DFT results

Task: estimate the PBE0 result for La₂₃RuO₂₄(O₂)₁₂ (space group Pm, #6).
Answer: calculated band-gap energy 3.70 eV

Task: estimate the PET-MAD result for a (111)-oriented surface of ScGe₂VSe₆ (space group Fdd2, #43).
Answer: E_ads(H₂O, molecular) (MLIP energies and geometries) -1.05 eV

Q: What does DFT (r2SCAN) give for the (111) surface of ZrW2 (space group Fd-3m)?
A: The surface energy σ is 3.25 J/m2.

Task: estimate the r²SCAN+U result for Fe₁₂SiO₄(PO₄)₇ (space group P1, #1) (remark: the magnetic order is undecided).
Answer: maximum atomic magnetic moment μ_max 3.93 μB, magnetization 0.02 T and energy by which FM order is favored over the best competing order -15 meV per magnetic atom

Q: What does DFT (r2SCAN) give for a (001)-oriented surface of Hf₄AgHg₂N₂ (space group P2/m, #10)?
A: The work function is 4.29 eV.

Task: estimate the DFT (r2SCAN) result for MnTi₃N₄ (space group P4/mmm, #123).
Answer: formation energy -1.60 eV/atom

Task: estimate the G0W0@r²SCAN result for LiHgGaF₆ (space group P3̄1c, #163).
Answer: calculated fundamental band gap from G₀W₀ 6.53 eV

Task: estimate the r²SCAN+rVV10 result for Pd₂Ag₄Sn (space group Cmmm, #65).
Answer: modulus of rigidity 36 GPa and Young's modulus E 98 GPa

Task: estimate the hybrid DFT (HSE06) result for Ag₁₅AlSn₇TcSe₈S₁₆ (space group P1, #1).
Answer: calculated minimum vertical gap between the valence and conduction bands 1.04 eV

Task: estimate the DFT (r2SCAN) result for CaAg2(CO3)2 (space group R-3).
Answer: formation energy -1.54 eV/atom

Task: estimate the DFT (r2SCAN) result for Y₂TcRh₅B₂ (space group I4/mmm, #139).
Answer: formation energy -0.65 eV/atom

Q: What does hybrid DFT (HSE06) give for Ba₂SrUO₆ (space group Fm3̄m, #225)?
A: The formation energy is -3.14 eV/atom.
In the lab, Ba2SrUO6 (perovskite type) shows a formation enthalpy of -3257.3 kJ/mol (298.15 K, solution calorimetry).

Q: What does r²SCAN+rVV10 give for Ac₂GaN₃ (space group C2/c, #15)?
A: The V/N is 16.8 A^3/atom.

Task: estimate the DFT (r2SCAN) result for alpha-lithium nitride.
Answer: ⟨γ⟩_Wulff 0.68 J/m2, Wulff area fraction of the main facet family 72 %, flatness of the crystal's equilibrium form 1, degree of elongation of the equilibrium particle shape 1.69, Wulff shape sphericity Ψ 0.87 and 5 nm particle formation energy -0.383 eV/atom

Task: estimate the r²SCANh result for Mg₁₆ReAs₇N₂₄ (space group Pm, #6).
Answer: V/N 12.0 A^3/atom

Q: What does a learned potential, on slabs that it relaxed and DFT didn't give for Na₂CaSi₃B₃ (space group P6₃/mcm, #193) (face: (0 0 1))?
A: The average surface energy of the equilibrium crystal shape from slabs relaxed with a machine-learned potential rather than DFT is 1.37 J/m2, the relative area of the predominant {hkl} family on the equilibrium crystal shape (ECS), from MLIP-optimized slabs without DFT reoptimization is 28 %, the Wulff shape flatness (MLIP-relaxed slabs, no DFT relaxation) is 1.44, the Wulff shape elongation (MLIP-relaxed slabs, no DFT relaxation) is 1, the sphericity Ψ of the Wulff construction from slabs optimized with a machine-learned interatomic potential and not with DFT is 0.94 and the {001} contribution to the surface area of the equilibrium crystal shape (ECS), from slabs optimized with an ML potential rather than DFT is 28 %.

Q: What does rev-vdW-DF2 give for PbInTeI (space group C2/m, #12)?
A: The V/N is 35.5 A^3/atom.

Q: What does hybrid DFT (HSE06) give for NaAgAuTaO₄ (space group P2/c, #13)?
A: The V/N is 14.6 A^3/atom.

Q: What does DFT (r2SCAN) give for HfTi₂TaAu₂N₂ (space group P2₁/m, #11)?
A: The net magnetization is 0.00 Bohr magnetons per atom.

Task: estimate the r²SCAN+rVV10 result for the (112) surface of Cs8PdI6 (space group P4/mmm).
Answer: surface energy σ 0.25 J/m2

Task: estimate the DD-RSH-CAM with spin-orbit coupling result for SrAl₂ThO₆ (space group Cmcm, #63).
Answer: calculated band-gap energy 6.93 eV

Task: estimate the DFT (PBEsol) result for Hf₈Tl₂Al₂N₅ (space group P3̄m1, #164).
Answer: B0 156 GPa

Task: estimate the r²SCAN, against HSE06's band edges result for Li on Zn's site in SrLaBiZnO6 (space group P21).
Answer: donor level below the CBM 1.74 eV, acceptor ionization energy 0.66 eV and distance of the deepest charge transition level from the closer band edge 0.66 eV

Q: What does r²SCAN+U give for Cu7NiO8 (space group P4/mmm)?
A: The B0 is 127 GPa.